{"compound": "Pb2AuI7", "space_group": "P-1, No. 2", "system": "neutral iodine interstitial, 30-atom supercell, referenced to the pure elements", "method": "SOGGA", "remark": "doubtful: it includes the strain energy of another functional's geometry", "formation energy [eV]": 0.18}
{"compound": "Ba2CaPt7B2", "space_group": "C2/m, No. 12", "system": "neutral antisite platinum on the barium sublattice, 36-atom supercell, referenced to the pure elements", "method": "HSE06", "remark": "doubtful: it includes the strain energy of another functional's geometry", "formation energy [eV]": 2.86}
{"compound": "ordered Hg0.25Zn0.75Se0.25Te0.75", "space_group": "Amm2, No. 38", "system": "neutral vacant zinc site (next to 1 Se and 3 Te), 32-atom supercell, referenced to the pure elements", "method": "HSE06", "remark": "doubtful: it includes the strain energy of another functional's geometry", "formation energy [eV]": 2.69}
{"compound": "Ta3Nb2Au", "space_group": "P4/mmm, No. 123", "system": "neutral vacant gold site, 24-atom supercell, referenced to the pure elements", "method": "HSE06", "remark": "doubtful: it includes the strain energy of another functional's geometry", "formation energy [eV]": 2.29}
{"compound": "Al8As7Sb", "space_group": "Cm", "system": "neutral O interstitial, 48-atom cell, from the pure elements", "method": "PBEsol", "formation energy [eV]": -1.85}
{"compound": "SrPdIn", "space_group": "P-6m2", "system": "neutral Sr vacancy, 36-atom cell, from the pure elements", "method": "BEEF-vdW", "remark": "doubtful: it includes the strain energy of another functional's geometry", "formation energy [eV]": 2.27}
{"compound": "Ba3PbSn2O9", "space_group": "P-3m1", "system": "neutral Ba vacancy (site 2 of 2), 30-atom cell, from the pure elements", "method": "PBEsol", "formation energy [eV]": 9.35}
{"compound": "PtPd14Cu", "space_group": "Amm2, No. 38", "system": "neutral antisite platinum on the palladium sublattice (site 3 of 7), 48-atom supercell, referenced to the pure elements", "method": "MACE-MPA-0 (machine-learned potential)", "formation energy [eV]": -0.09}
{"compound": "InGa6P4As3", "space_group": "Cm, No. 8", "system": "neutral vacant arsenic site (site 3 of 3), 42-atom supercell, referenced to the pure elements", "method": "HSE06", "remark": "doubtful: it includes the strain energy of another functional's geometry", "formation energy [eV]": 3.92}
{"compound": "BaAgGa6", "space_group": "P4/mmm", "system": "neutral N interstitial, 32-atom cell, from the pure elements", "method": "LDA", "remark": "doubtful: it includes the strain energy of another functional's geometry", "formation energy [eV]": -0.37}
{"compound": "Ba6Mg7", "space_group": "R-3m, No. 166", "system": "neutral vacant magnesium site (6-fold site), Mg-rich environment, 26 atoms per supercell", "method": "PBEsol", "formation energy [eV]": 1.11}
{"compound": "RbTl3I4", "space_group": "Cmmm", "system": "neutral H interstitial, 32-atom cell, from the pure elements", "method": "HSE06", "remark": "doubtful: it includes the strain energy of another functional's geometry", "formation energy [eV]": 2.26}